Calculated properties

t-phase Hf0.5Zr0.5O2 (P42/nmc) with 6.25% La (cation-site basis) and 1.56% compensating O vacancies (O-site basis), epitaxial constraint: polar phase (001), biaxial strain -2%, orientation of lowest energy for this phase, 1 SQS, Hf15Zr15La2O63 / DFT-PBEsol (remark: not checked against measurements) / ε∞ (mean) 5.36
glassy Ga2O3, Ga atom (with a share of the trapped electrons; neighbours O at 1.87, 1.87 and 1.97 Å; nearest metal Ga at 2.45 Å; 1.27 Å from the defect) at an O vacancy (charge 0; the missing O was bonded to 3 Ga; nearest metals Ga at 1.3 Å, Ga at 1.7 Å, Ga at 3.0 Å, Ga at 3.2 Å and Ga at 3.3 Å) / LAK ΔSCF on r2SCAN geometries (remark: not checked against measurements; a learned potential made the glass; includes a lasting rearrangement of the glass) / XPS chemical shift ΔEb of the Ga 2p level relative to its mean in the defect-free film 0.02 eV
clean Ru(0001) surface, tetrakis(ethylmethylamido)hafnium adsorbed on a full inhibitor layer of trimethoxy(propyl)silane (bound by Si(nPr)(OMe)3 → SiC6H15O3* + ½ H2; 1.9 per nm²), less one molecule per cell,, 1.57 nm² supercell, gas pressure 10 Pa / transition-state theory on rev-vdW-DF2//r2SCAN+rVV10 (remark: not checked against measurements; the inhibitors move aside, over an unknown barrier; with estimated vibrations) / log10 of the equilibrium fractional coverage by the intact molecule at 250 °C, ignoring reactions -3.6
ordered Hf0.5Zr0.5O2 (Pc), hydrogen–vacancy complex (H_i–V_Hf), polar orthorhombic phase, Hf and Zr in alternate (001) planes, charge -3, atom: Zr with 7 O at 1.94 to 2.28 Å, 3.4 Å from the defect / DFT-r2SCAN / Zr Bader charge q (ground state) 2.63 e / Zr Bader charge variation ΔQ with respect to the perfect lattice -0.04 e
ditantalum silicide (Ta2Si) (I4/mcm), chlorine incorporated on the silicon sublattice (Cl_Si) / RPBE (remark: not checked against measurements) / formation energy above that of the most favorable Cl site, at the Ta-rich extreme where the formation energy of a native defect falls to zero 0.00 eV / formation energy above that of the most favorable Cl site, at the Si-rich extreme where the formation energy of a native defect falls to zero 3.08 eV / ΔEf relative to the most stable Cl site (midpoint chemical potentials) 0.22 eV
a-SiO2 slab with 4.1 surface OH per nm², reaction Mo(CO)6 → Mo(CO)5* + CO at a full inhibitor layer of trimethoxy(phenyl)silane (bound by SiPh(OMe)3 + H* → SiC8H11O2* + CH4O; 2.1 per nm²), 1.45 nm² supercell, gas pressure 10 Pa / transition-state theory on ωB97M-V//r2SCAN+rVV10 (remark: not checked against measurements; from a constrained structure, not a true saddle; one patch of a glass that a learned potential made; the slab has a lower form; with estimated vibrations) / log10 of the rate constant from the adsorbed state in s⁻¹ at 250 °C -3.6
the reaction IrCp(CO)2* → Ir(cyclo[CCHCHCHCH])(CO)2* + H* on Ir(211) / RPBE//rev-vdW-DF2 (remark: this method puts whole depositions too far uphill; a pose with a barely broken bond is lower) / ΔE of reaction with adsorbates at infinite separation -0.81 eV
aqueous-phase [Ru(C3H4N2)(OH)(H2O)4]+, octahedral, singlet, ligand bound by 1 ring N, protonated at ring N; ligand, in any protonation state: pyrazole / ωB97M-V/SMD//B3LYP-D4 with no outer waters / Wiberg bond index (WBI) for Ru–N(ligand ring) 0.47 / bond order between ruthenium and coordinated OH⁻ from Wiberg analysis 0.44 / minimum ruthenium–water Wiberg bond index 0.23 / maximum Ru–OH₂ Wiberg bond index 0.28